Within rev-vdW-DF2, the reaction Co(Me-amd)2* + H* → Co(Me-amd)* + HMe-amd* on Al/Co-terminated CoAl(110) (HMe-amd: N,N'-dimethylacetamidine, Me-amd: N,N'-dimethylacetamidinate) (remark: the saddle has no imaginary mode on a rigid slab; the program warned about an electronic state; the saddle is only one stage's, and another may be higher; DFT didn't follow the whole path) is found to have a TS Co···N distance (bond cleavage) of 3.47 angstrom, a N–H distance in the transition state, forming bond of 1.03 angstrom, a net Bader charge on the adsorbate in the activated complex of -1.29 e and a ZPE difference between transition state and initial state of 0.10 eV.